Computed values

## AlCl(ads) on (Al,Rh)-terminated RhAl(110) with Cl preadsorbed at 5.9 nm⁻², 1.01 nm² cell
rev-vdW-DF2 results
remark: an adsorbed state may be short-lived
shortest interfacial Al–Rh bond, adsorbate Al to surface Rh: 2.42 angstrom
shortest Al-Al bond length at the adsorbate/surface interface: 2.86 angstrom
d_Al–Cl of the adsorbed species: 2.09 angstrom